First-principles data

HgCd3S4 in No. 25 / DFT (PBEsol) / hole conductivity effective mass (directional harmonic mean): 0.196 mₑ
C4H6N4O3Se2 in No. 2, at 1 GPa / r2SCAN+rVV10 / me*: 2.31 mₑ
Al3InAs3P in No. 38, +4.5% shear strain between [100] and [001] / WC / energy at which optical absorption first reaches 10 per micrometre: 2.297 eV / reflectivity at 589 nm: 35.65 % / RI at 589 nm: 3.938 / imaginary refractive index (589 nm): 0.309 / RI at 193 nm: 1.109 / imaginary refractive index (193 nm): 2.549
Ag2Co5Ir in No. 38 / HISS / calculated energy band gap: 0.00 eV